DFT results

Calculations on AsBGa3N3 [P3m1] with PBEsol yield a G_H of 104.2 GPa, a modulus of elasticity (Hill average) of 258.1 GPa, an elastic stiffness coefficient c11 of 322.8 GPa, an elastic stiffness coefficient c12 of 103.0 GPa, an elastic stiffness coefficient c13 of 64.48 GPa and an elastic stiffness coefficient c33 of 372.9 GPa.